First-principles data

At the LAK on r²SCAN geometries level, an In atom (bonded to 6 O at 2.09 to 2.28 Å) in amorphous indium gallium zinc oxide with an atomic ratio of In:Ga:Zn = 3:2:1 (defect-free, quenched sample 3) (remark: such values missed their lab check, which had only other elements; a learned potential made the glass; the sign means little, as η is near 1) shows a nuclear quadrupole interaction constant C_Q(¹¹⁵In) of 97 MHz.
According to harmonic transition-state theory on r²SCAN+rVV10//rev-vdW-DF2, the reaction Al(CH3CH(CH2)CH3)2(acac)* → Al(CH3CH(CH2)CH3)2* + acac* on Al/Ru-terminated RuAl(110) (acac: acetylacetonate) (remark: the same calculation in rev-vdW-DF2 missed its lab check on barriers; the barrier may be too low, as DFT didn't follow the whole path; DFT didn't follow the whole path; the slab's lower magnetic state isn't used) has a 200 °C forward rate constant, log10(k/s⁻¹) of 1.0, a 300 °C forward rate constant, log10(k/s⁻¹) of 3.3, a 400 °C forward rate constant, log10(k/s⁻¹) of 5.0, a log10 of the reverse rate coefficient in s⁻¹ per surface site at 300 °C, for unit coverages of the reacting species of 5.5 and a log10 of the reaction probability per gas-surface collision at 300 °C of 0.0.